First-principles data

| Crystal | Case | Functional | Remark | Result |
|---|---|---|---|---|
| zinc-blende CSi | point defect Znᵢ, at the energy minimum of the migration path | DFT-r2SCAN | not checked against measurements | triply degenerate eigenvalue of the elastic dipole tensor (q = +2, EF = Ev, > 0 for dilatation of the crystal) 17.6 eV |
| gaseous [InF3]2 | name: indium trifluoride dimer | ωB97M-V without VV10//ωB97X-D3(BJ) | not checked against measurements | static isotropic electronic polarizability α_iso 8.64 Å3 |
| amorphous mixed oxide of indium, gallium and zinc in the atomic proportions 1:3:2 | Ga atom (bonded to 4 O at 1.80 to 1.88 Å) (the lower in coupling of 2 such), pristine structure from quench run 4 | r2SCAN with semicore states | such values missed their lab check; a learned potential made the glass | gallium-71 quadrupolar coupling C_Q -12.3 MHz |
| Sb_6 cluster adsorbed on Mo(110) | most stable structure located, not reacted with the substrate | RPBE | the same calculation in r2SCAN+rVV10 missed its lab check | energy per atom to break the cluster up completely into isolated adatoms on the surface -0.19 eV; energy released per atom on forming the adsorbed cluster from free gas-phase atoms (positive if exothermic) 3.93 eV; energy required to break up into separate 4- and 2-atom clusters on the surface -0.01 eV; energy required to break up into separate 3- and 3-atom clusters on the surface -0.22 eV |
| (0001) face of beta-Si₃N₄ bearing 6.0 NH₂ and 6.0 NH species per square nanometre | surface N atom (bonded to 2 H and Si, and to Zn of the adsorbate; level with the adsorbate-free surface's top heavy atom) beside intact adsorbed ZnEt2, surface coverage 0.67 nm⁻² | r2SCAN+rVV10 | - | d(N–H) 1.02 Å; d(N–Si) 1.76 Å; d(N–Zn_ads) 2.21 Å |
| bixbyite In₂O₃ | diffusion of interstitial Ca, path: the lowest for long-range travel, charge +2 | DFT-r2SCAN | not checked against measurements | lowest principal value of the migration dipole tensor, P_saddle − ⟨P_ground⟩ with the ground state averaged over its orientations (positive when it dilates the lattice) -2.7 eV; middle eigenvalue of ΔP = P_saddle − ⟨P_ground state⟩, with ⟨ ⟩ the average over orientations (positive for lattice expansion) 6.8 eV; highest principal value of the activation elastic dipole tensor (saddle point minus orientation-averaged ground state, positive for expansion) 15.0 eV |
| a-SiO₂ (4.1 OH/nm²) | band of the Si-O stretch of OH bonded to Si (mixed with the motion of the slab's own bonds; the lower in wavenumber of 2 such; 2 modes per cell) at the reacting site after the step O-H* + O-HfCl3* → (O)2HfCl2* + HCl (earlier: HfCl4 binds at O-H and loses Cl as HCl), simulation cell of 1.5 nm² | r2SCAN+rVV10 | such values missed their lab check in r2SCAN+rVV10; one small patch, and a learned potential made the glass; the product may have lower forms | harmonic frequency ω of the band's lowest-frequency mode 952 cm^-1; maximum harmonic wavenumber among the band's modes 977 cm^-1; ω_harm for an E-field along the surface normal 977 cm^-1; harmonic IR band position for light polarized parallel to the surface 960 cm^-1 |
| a free-standing (0001) film of 6 cation layers cut from wurtzite (P63mc) AlN | 2×2 cell, with 3 × (OH⁻ added on the positive face and H⁺ added on the negative face) per 33 Å² cell | r2SCAN+rVV10 | not checked against measurements | polar displacement ratio u_mid/u_bulk (mid-film component along u_bulk) 104 %; magnitude of the in-plane relative cation–anion displacement in the middle of the slab 0.001 Å; surface-normal component of the polar displacement at mid-thickness (cations vs. anions, toward the positive face) 0.611 Å |